First-principles data

## Ti$_2$Pd$_4$Au$_3$ (space group C2/m)
DFT (r2SCAN) results
product of resistivity and electron mean free path along the least favourable axis: 24.3 ×10⁻¹⁶ Ω m²

## Pt$_6$Ga$_8$Al (space group R-3)
DFT (r2SCAN) results
product of resistivity and electron mean free path along the least favourable axis: 26.2 ×10⁻¹⁶ Ω m²

## SrRh2Sn4 (space group Pnma)
DFT (r2SCAN) results
product of resistivity and electron mean free path along the least favourable axis: 73.7 ×10⁻¹⁶ Ω m²

## Ti5Au2C3 (space group R-3m)
DFT (r2SCAN) results
product of resistivity and electron mean free path along the least favourable axis: 19.8 ×10⁻¹⁶ Ω m²